First-principles data

positive charge carrier (hole) in MgO subjected to −2.5% and +2% strains; PBEsol with a tuned U; self-localization energy: 0.196 eV; hopping barrier: 0.403 eV; optical ionization energy: 1.78 eV